First-principles data

crystal & case & functional & remark & result \\
\hline
tetragonal (P42/nmc) Hf0.5Zr0.5O2 with Ge on 6.25% of the cation sites & stress-free, one quasi-random Hf15Zr15Ge2O64 cell & GGA-PBEsol & the same calculation in r2SCAN+rVV10 missed its lab check & energy relative to the polar Pca21 phase 5.3 meV per formula unit \\
gas-phase dissociation TaCl(OEt)⁻ → TaCl + OEt⁻ & - & ωB97M-V//ωB97X-D3(BJ) & not checked against measurements; a ground state's spin is unsure & dissociation energy at 0 K 4.64 eV \\